Simulation summary

According to r2SCAN+rVV10, a top Ga atom (originally bonded to 5 F) carrying 2 OiPr (the surface has 2 F fewer) on GaF3(01-12) surface at its five-coordinated site (surface area of 2.01 nm² per cell) (remark: a state may be metastable) has a Bader charge of the Ga atom of 2.15 e, a sum of the Bader charges of the ligands of -1.10 e, a displacement of the Ga atom toward the vacuum of 0.28 angstrom, a minimum bond length of the Ga atom to the surface of 1.93 angstrom and a remaining back-bond count of the Ga atom to the surface of 4.